First-principles data

ZrGa2 (space group Imma)
functional: r2SCAN
abs. cross section per particle volume (small sphere in water, 400–700 nm): 11 μm²/μm³
abs. cross section per particle volume (small sphere in water, 700–1350 nm): 4.2 μm²/μm³

Sr2Pd4Zn3Ga (space group No. 115)
functional: r2SCAN
K_0: 83 GPa

Sc3Ni2Zn4 (space group No. 12)
functional: r2SCAN
real part ε_1 of the complex permittivity for 633 nm light: -6.8
Im(ε) at 633 nm: 16

Ba8IrPt2 (space group No. 12)
functional: r2SCAN
formation enthalpy: -0.44 eV/atom

AgAu3 (space group No. 194)
functional: r2SCAN
electric field gradient V_zz at Ag: -0.24 ×10²¹ V/m²
η_Q(Ag): 0.00

Ca5Mo2N7 (space group P-1)
functional: r2SCAN
Bader volume averaged over Ca sites: 13.0 Å^3
Bader volume averaged over Mo sites: 12.6 Å^3
Bader volume averaged over N sites: 18.4 Å^3

tetragonal Rb2TeBr6
functional: r2SCAN+rVV10
minimum tellurium–bromine bond distance d_min: 2.71 Å
minimum rubidium–bromine bond distance d_min: 3.57 Å

CaZn2BiSb (space group No. 156)
functional: r2SCAN+rVV10
ε_2 at 0.5 eV excluding the intraband (Drude) term: 3.4
ε_2 at 0.75 eV excluding the intraband (Drude) term: 2.1
ε_2 at 1 eV excluding the intraband (Drude) term: 1.4
ε_2 at 1.25 eV excluding the intraband (Drude) term: 2.0
ε_2 at 1.5 eV excluding the intraband (Drude) term: 3.9
ε_2 at 2 eV excluding the intraband (Drude) term: 9.8

Ca5Ga2Sb (space group No. 140)
functional: r2SCAN
remark: metallic, and in good metals electrons carry most of the heat
B/G ratio: 1.45
speed of sound (longitudinal): 4.55 km s⁻¹
transverse acoustic velocity: 2.72 km s⁻¹
average sound speed v_avg: 3.01 km s⁻¹
Debye temperature: 291 K
minimum lattice thermal conductivity: 0.59 W/mK

VNi9In2 (space group No. 123)
functional: r2SCAN
optical reflectivity R at 450 nm: 62 %
optical reflectivity R at 550 nm: 68 %
optical reflectivity R at 633 nm: 67 %
optical reflectivity R at 650 nm: 68 %

SrLaCuTeSe2 (space group Cmcm)
functional: r2SCAN+rVV10
electric field gradient V_zz at Sr: -3.60 ×10²¹ V/m²
η_Q(Sr): 0.12
Sr NQCC (absolute value): 26.6 MHz
highest pure quadrupole resonance frequency of strontium: 4.42 MHz
electric field gradient V_zz at La: 4.35 ×10²¹ V/m²
η_Q(La): 0.40

NaCe2N3 (space group No. 71)
functional: r2SCAN
electron DOS effective mass: 25 m_e
effective density of states in the conduction band at 300 K: 3.2e+21 cm^-3
energy offset of the second conduction band from the first: 0.00 eV
effective hole mass: 1.6 m_e
hole DOS mass m_dh: 3.7 m_e
valence band effective density of states N_v at 300 K: 1.8e+20 cm^-3

Sc2AgZn3 (space group Fmmm)
functional: r2SCAN
ε_2 at 3 eV excluding the intraband (Drude) term: 7.8
ε_2 at 5 eV excluding the intraband (Drude) term: 9.6

La6O5N (space group No. 12)
functional: r2SCAN
11 component of the elastic stiffness tensor in Voigt notation: 217 GPa
12 component of the elastic stiffness tensor in Voigt notation: 84.5 GPa
13 component of the elastic stiffness tensor in Voigt notation: 96.7 GPa
22 component of the elastic stiffness tensor in Voigt notation: 218 GPa
23 component of the elastic stiffness tensor in Voigt notation: 97.3 GPa
33 component of the elastic stiffness tensor in Voigt notation: 204 GPa

Zr5Si2Bi2 (space group No. 64)
functional: r2SCAN
ε_2 at 3 eV excluding the intraband (Drude) term: 14
ε_2 at 5 eV excluding the intraband (Drude) term: 12

RbKCdH4 (space group Cmcm)
functional: r2SCAN shifted to the HSE06 gap
direct-transition absorption onset at α = 1 × 10⁴ cm⁻¹: 4.84 eV
calculated absorption edge offset above E_g: 0.84 eV
direct-transition absorption onset at α = 10 × 10⁴ cm⁻¹: 5.30 eV
coefficient of direct absorption for 589 nm light: 0.00 per μm
ideal PCE at 0.5 μm absorber thickness (direct transitions only): 0.0 %

AgCd2(BO3)2 (space group P-1)
functional: HSE06
magnitude of the largest Ag magnetic moment within atomic spheres: 0.49 μ_B

Li2SrBe4O6 (space group P4/ncc)
functional: r2SCAN
electric field gradient V_zz at Li: -0.175 ×10²¹ V/m²
η_Q(Li): 0.77
Li NQCC (absolute value): 0.170 MHz
highest pure quadrupole resonance frequency of lithium: 0.093 MHz
electric field gradient V_zz at Sr: -0.89 ×10²¹ V/m²
η_Q(Sr): 0.00

ZrPd5Sb (space group P4/mmm)
functional: r2SCAN
Drude plasma frequency: 2.46 eV
square root of the mean-square Fermi velocity: 3.74 ×10⁵ m/s
ρ·λ: 33.5 ×10⁻¹⁶ Ω m²
minimum plasma energy ħω_p: 2.06 eV
largest principal plasma frequency: 2.63 eV
resistivity scaling figure of merit ρλ for the best axis: 27.2 ×10⁻¹⁶ Ω m²

Sr2CaAu4Ga3 (space group No. 115)
functional: r2SCAN
worst-axis resistivity scaling figure of merit ρ_0 × λ: 29.2 ×10⁻¹⁶ Ω m²

CsHg2Cl4 (space group P-1)
functional: r2SCAN+rVV10
minimum mercury–chlorine bond distance d_min: 2.35 Å
minimum cesium–chlorine bond distance d_min: 3.44 Å

TiPtCu (space group No. 63)
functional: r2SCAN
average partial charge on titanium by Bader partitioning: 1.54 e
average partial charge on platinum by Bader partitioning: -1.35 e
average partial charge on copper by Bader partitioning: -0.19 e

RbKYb2P2 (space group P4mm)
functional: r2SCAN+rVV10
normalized first moment of the occupied Yb 4f projected density of states about the VBM: -0.08 eV
n(P 3p) per atom summed over filled states: 4.2
normalized first moment of the occupied P 3p projected density of states about the VBM: -2.70 eV

YNiGa2 (space group Cmmm)
functional: r2SCAN
n(Ga 4p) per atom summed over filled states: 2.4
occupied Ga 4p band centre relative to E_F: -2.83 eV